According to rev-vdW-DF2, a sheet of Sn3V2O8 (space group C2) (2 layers) has a hole mass (harmonic mean over directions) of 1.304 m_e.

At the BLYP level, CoNiTi2O6 (space group R3) (remark: not the ground state; doubtful) shows a hole mass (harmonic mean over directions) of 5.990 m_e.

At the DFT (PBEsol) level, LaSi2NbO8 (space group I-4m2, No. 119) (remark: doubtful) shows a hole mass (harmonic mean over directions) of 1.267 m_e.

At the DFT (PBE) level, pyrochlore La2Hf2O7 (space group Fd-3m) shows a hole mass (harmonic mean over directions) of 0.746 m_e and a highest zone-centre vibration of the computed cell of 727.9 cm⁻¹.

At the DFT (PBE) level, Na5InSe4 (space group P2_1/m, No. 11) shows a hole mass (harmonic mean over directions) of 0.491 m_e.

At the DFT (PBE) level, ScGaAl2SiO8 (space group Cm, No. 8) shows a hole mass (harmonic mean over directions) of 3.951 m_e.

At the DFT-LDA level, Na4MgTe2Br2 (space group I4/mmm) shows a hole mass (harmonic mean over directions) of 0.505 m_e and a highest zone-centre vibration of the computed cell of 282.2 cm⁻¹.

According to rev-vdW-DF2, an atomically thin sheet of Sn2Ge2SSe3 (space group Pm, No. 6) (1L nanosheet) has a hole mass (harmonic mean over directions) of 0.347 m_e.